Calculated properties

tetragonal HgCd2 intermetallic (space group I4/mmm, tetragonal), (001)-oriented surface, 13.0 Å film by DFT-PBEsol (remark: doubtful) → density of electronic states g(E) within roughly 0.2 eV on either side of the Fermi level 0.445 states/eV per atom
CsRbPdSe2 (space group Imm2), (100) surface, 3.8 Å film by DFT-PBEsol → VBM depth below vacuum 3.4 eV
monoclinic CaBaGeS4 (space group P21/m, monoclinic), bromine at the sulfur position (Br_S) (site 1 of 3), 1 in 16 by PET-OMat-S (machine-learned potential) → substitution energy 0.2 eV
MoGe2 (space group P6222) by rSCAN (remark: doubtful) → refractive index at 589 nm 5.240
Nb4Ru8LiIn3 (space group Pm-3m) by revTPSS (remark: doubtful: it includes the strain energy of another functional's geometry) → enthalpy of mixing ΔH_mix from the Fm-3m end members NbRu2Li and NbRu2In 15.64 meV/atom
Co (space group P6/mmm), (0001) surface, 8.0 Å film by HISS → calculated bandgap energy 0.0 eV; vs measured: bulk Co (phase not stated): band gap = 0 eV (a metal, no gap)
trigonal Hf8C3N3S2 (space group P-3m1, trigonal), neutral carbon vacancy (V_C) (site 1 of 2), 48-atom cell, from the pure elements by SevenNet-0 (machine-learned potential) → defect formation energy 2.0 eV
tetragonal NbRh5In4 intermetallic (space group P4/mmm, tetragonal), (110)-oriented surface, 8.6 Å film by DFT (r2SCAN) → density of electronic states g(E) within roughly 0.2 eV on either side of the Fermi level 0.646 states/eV per atom